* Ti3Ni3Rh [P6_3/m]: r2SCAN unscreened plasma energy of free electrons 2.43 eV, least unscreened plasma energy over polarisations 2.06 eV, lowest plasmon 11.53 eV, sunlight absorbed by an opaque piece 42 %, daylight through a 10 nm film 14 %, width of hyperbolic range 0.00 eV
* Sr5Au3 [I4/mcm]: r2SCAN unscreened plasma energy of free electrons 2.30 eV, least unscreened plasma energy over polarisations 2.11 eV, lowest plasmon 7.92 eV, plasmonic quality −ε1/ε2 at 633 nm 1.1, sunlight absorbed by an opaque piece 34 %, daylight through a 10 nm film 46 %